First-principles data

vdW-DF-C09 predicts that Ga3Sc2Sb5 (space group Imm2) (on the lattice of Ga3Al2Sb5) has a mean electron effective mass of 0.50 electron masses.

PBEsol predicts that PbCaZr2O6 (space group P4/mmm) (remark: doubtful) has a mean electron effective mass of 0.69 electron masses.

PBEsol gives Rb2KAsF6 (space group Fm-3m) (remark: doubtful) a mean electron effective mass of 1.28 electron masses.

LDA gives PbHgTe2 (space group R3m) ((0001) biaxial strain, ε = +2.4%) a mean electron effective mass of 0.26 electron masses.

PBEsol+U gives SrCaTi2O6 (space group I-42m) ([100], [001] shear strain component = +4.5%) a mean electron effective mass of 0.97 electron masses.

r²SCAN predicts that Al4As3Sb (space group R3m) has a mean electron effective mass of 0.33 electron masses.

PBEsol gives RbCdF3 (space group Pm-3m) (lattice fixed to that of CsCdF3) a mean electron effective mass of 0.42 electron masses.

PBE predicts that NaBaZrBiO6 (space group F-43m) has a mean electron effective mass of 0.34 electron masses.